Within r²SCAN+rVV10, initially bare GaN(10-10), after adsorbing 8.1 H per nm² (0.99 nm² cell) (remark: from a provisional projection) is found to have a mean ICOHP of the intact back bonds to N before the modification (surface Ga bonded to 1 H of the added atoms) of -6.69 eV and a mean ICOHP of the intact back bonds to N after the modification (surface Ga bonded to 1 H of the added atoms) of -5.23 eV.